Simulation summary

| crystal | system | method | remark | segregation energy E_seg, referenced to the lowest-energy site in bulk Ru (negative means segregation is favorable) [eV] |
|---|---|---|---|---|
| interstitially dissolved O at the 53° asymmetric (12 -10 -2 3)/(-4 -6 10 13) grain boundary of hcp Ru | site at rank 47 of 161 in descending stability according to a machine-learned interatomic potential, solute atoms per area 0.77 nm⁻² | r²SCAN | not checked against measurements | -1.31 |